{"compound": "an adlayer of atomic I on Si-terminated tetragonal MoSi2(112)", "system": "1.24 nm² cell", "method": "rev-vdW-DF2", "remark": "the surface itself rearranges", "work function (8.1 per nm²) [eV]": 4.94, "mean Bader charge per adsorbate (8.1 per nm²) [e]": -0.34, "work function (8.9 per nm²) [eV]": 4.92, "mean Bader charge per adsorbate (8.9 per nm²) [e]": -0.32, "work function (9.7 per nm²) [eV]": 4.74, "mean Bader charge per adsorbate (9.7 per nm²) [e]": -0.32}
{"compound": "bare ruthenium(0001)", "system": "tricarbonyl(1,3-cyclohexadiene)ruthenium adsorbed, at a gas pressure of 10 Pa, in a 1.01 nm² simulation cell", "method": "transition-state theory on rev-vdW-DF2//r2SCAN+rVV10", "remark": "this method missed its lab check on desorption", "log10 of the equilibrium fractional coverage by the intact molecule, ignoring reactions (250 °C)": 0.0}
{"compound": "reaction N(CH3)2* + N2H4* → HN(CH3)2* + NH2NH* on Mo/N-terminated β-Mo2N(001)", "method": "harmonic transition-state theory on RPBE//rev-vdW-DF2", "log10 of the backward rate constant in s⁻¹ (300 °C, per site at unit coverages)": 7.5}
{"compound": "interstitial H near the interface of Si3N4 on the polar faces of Al0.25Ga0.75N", "system": "1.2 Å into the Al0.25Ga0.75N from interface 1, the metal face, (0001), of Al0.25Ga0.75N against Si3N4, bonded to 1 N at charge +1, bonded to 2 Al + 1 Ga at charge -1", "method": "DFT-HSE06", "remark": "one site in one model; the H stays a proton, with its electrons on the stack's own atoms; this method missed its lab check", "isotropic Ga-69 hyperfine coupling of the atom with the most spin (charge state 0) [MHz]": 1388.6}